Computed values

We ran MACE-MPA-0 (machine-learned potential) on ScRh2Ga (Cmcm) and found that its B_0 is 125 GPa.

When trigonal GaAl5P5As (P3m1, No. 156) (-2.4% (0001) biaxial strain) is calculated with HSE06 hybrid DFT, the conduction-band effective mass is 0.31 m_0.

When tetragonal Ti4MnPd3 (P4/mmm, No. 123) is calculated with HSE06 hybrid DFT, the theoretical band-gap energy is 0.00 eV.

We ran GGA-PBEsol on orthorhombic LaCdAg3Si2 (Amm2, No. 38) (remark: doubtful: the k-mesh, or the interpolation on it, may be too coarse) and found that its average DOS within approximately ±0.2 eV of the Fermi level is 0.331 states/eV per atom.

We ran GGA-PBEsol on RbReO4 (I41/a) (+1% biaxial strain in the (100) plane) and found that its ε(0) is 5.4.

When tetragonal InGa2AuP4 (P-42m, No. 111) is calculated with r2SCAN meta-GGA, the V/N is 21.7 Å³ per atom.

We ran r2SCAN+rVV10 on Hf2S2SeTe (Pm) (remark: doubtful: the gap is so narrow that the bands may be inverted) and found that its conduction-band effective mass is 1.18 m_0.

When rhombohedral Ba6Pd5O15 (R32, No. 155) is calculated with HSE12s (remark: doubtful: a missing or small moment may come from starting with too little spin, or none), the theoretical E_g^dir is 1.625 eV.

Measurements on ZnAs2 (P21/c) find a formation enthalpy of -7.6 kcal/mol (298 K). When tetragonal ZnAs2 (I4_122, No. 98) is calculated with SCAN+rVV10, the ΔH_f is -0.10 eV atom⁻¹.

We ran MACE-MPA-0 (machine-learned potential) on tetragonal Pd5Cu3 (P4/mmm, No. 123) and found that its V/N is 14.3 Å³ per atom.

We ran GGA-PBEsol on tetragonal Zr5Se4 (I4/m, No. 87) and found that its average DOS within approximately ±0.2 eV of the Fermi level is 0.644 states/eV per atom.

When Rb2UBr6 (Fm-3m) (+4.5% biaxial strain in the (001) plane) is calculated with PBEsol+U, the theoretical band-gap energy is 2.99 eV.